First-principles data

Sc incorporated on the Mo sublattice in orthorhombic Mo2C (#60) was studied in optB86b-vdW on r2SCAN geometries (remark: not checked against measurements), where its heat of solution of scandium (references: bulk Sc and bulk Mo) equals -0.95 eV.
Mg incorporated on the Zr sublattice in hexagonal ZrB2 (#191) (chemical potentials bounded by the elemental phases or spontaneous vacancy formation, competing compounds not considered) was studied in RPBE on r2SCAN geometries (remark: not checked against measurements; may not be converged with the cell's size), where its solution energy of Mg under Zr-rich conditions, relative to bulk Mg equals 2.71 eV and its solution energy of Mg under B-rich conditions, relative to bulk Mg equals -0.27 eV.